Simulation summary

PBEsol+SOC run on Mn2NiMoO6 (R3) (remark: doubtful) finished: total magnetic moment per atom = 0.7 μB/atom
PBEsol run on Ta3MoN2 (P3m1), (0001) biaxial strain, ε = +1.5% finished: near-Fermi-level density of states (DOS, window half-width ≈ 0.2 eV) = 0.492 states/eV per atom, strain energy E_s = 6.044 meV per atom, average in-plane normal stress (+ tensile, − compressive) = 5.167 GPa